AgO5TiV (Cc, no. 9) by r2SCAN+rVV10 → density ρ 4.66 g/cm³, formation energy with respect to competing phases 26 meV atom⁻¹, cohesive energy Ec 5.83 eV per atom
(110) F3Gd2N surface (Ibam, no. 72) by DFT (r2SCAN) (remark: may be polar) → E_surf 1.40 J/m^2
MgSi5 (Cmcm, no. 63) by DFT (r2SCAN) → atomic volume 20.4 Å³ per atom
C5Re4Ta (Amm2, no. 38) by DFT (r2SCAN) → atomic volume 10.2 Å³ per atom
As2Au5Ti2 (Cm, no. 8) by r2SCAN+rVV10 → formation enthalpy -0.43 eV per atom
CoBe3 (Fm-3m) by DFT (r2SCAN) → bulk elastic modulus 155 GPa
(0001) TcW4 surface (R-3m, no. 166) by DFT (r2SCAN) → E_surf 3.45 J/m^2
Al2Cs2LuNaO46Si14V8 (P1, no. 1) by r2SCAN+U+rVV10 → density ρ 3.31 g/cm³, formation energy with respect to competing phases 54 meV atom⁻¹
Sr2CuTaO6 (Fm-3m) by DFT (r2SCAN) → atomic volume 12.2 Å³ per atom
LaMoO3 (Pnma, no. 62) by r2SCAN+U → largest altermagnetic splitting between spin-up and spin-down bands 0.16 eV, average altermagnetic (AM) splitting of opposite-spin bands 0.020 eV, stabilization energy of the best altermagnetic state over the best non-altermagnetic state 11.0 meV per magnetic atom
Al13Mn2 (P-1, no. 2) by DFT (r2SCAN) → net magnetic moment μ 0.00 μB per atom
AlC (P6_3/mmc, no. 194) by r2SCAN+rVV10 → computed electronic band gap 1.04 eV
NaCl-type calcium selenide by DFT (r2SCAN) → atomic volume 26.1 Å³ per atom
BN5Si3 (R-3, no. 148) by r2SCAN+rVV10 → formation enthalpy -1.32 eV per atom
Ni8Ga7Ge (R3), (10-14) surface, no spin by DFT (r2SCAN) → E_surf 1.67 J/m^2
HfNi2O5 (Pbam, no. 55) by r2SCAN+U → atomic volume 9.8 Å³ per atom
AgGaSn2Bi4 (I-42m) by r2SCAN+rVV10 → net magnetic moment μ 0.00 μB per atom
Ba2MgN3Sm (P2_1, no. 4) by DFT (r2SCAN) (remark: 4f moments left out) → net magnetic moment μ 0.00 μB per atom
CCrMnTi (P4/nmm, no. 129) by DFT-PBEsol → bulk elastic modulus 214 GPa
Co2HMnO6 (Pnma, no. 62) by hybrid DFT (HSE06) → computed smallest valence-to-conduction band separation at the same k-point 1.34 eV
PbNiO(BO3) (Pnma), double counting: following, bands: pbesol, kelvin: 600 by PBEsol+DMFT at 600 K → relative spectral weight of the magnetic ions at the poorer edge of that gap 39 %
PdRb2Se2 (Immm, no. 71) by r2SCAN+rVV10 → density ρ 5.02 g/cm³, formation energy with respect to competing phases -53 meV atom⁻¹, cohesive energy Ec 3.35 eV per atom
FeMoO3 (C2/m) by hybrid DFT (HSE06) → computed smallest valence-to-conduction band separation at the same k-point 1.26 eV, density ρ 5.86 g/cm³, formation energy with respect to competing phases 50 meV atom⁻¹
As8CdGa6Ge (F-43m, no. 216), temperature: 300, doping: 20 by r2SCAN with spin-orbit coupling → electron m*_cond at n = 10²⁰ cm⁻³ and 300 K 0.31 m0, p-type conductivity mass at 300 K and a doping level of 10²⁰ cm⁻³ 0.53 m0